First-principles data

PBEsol run on ZrTi3N4O2 [Amm2] (remark: doubtful: it relaxed to a cell whose proportions differ from the given one's by over 8%) finished: effective mass of electrons = 0.28 mₑ
PBEsol run on In3Ga2AsP4 [Imm2] finished: effective mass of electrons = 0.05 mₑ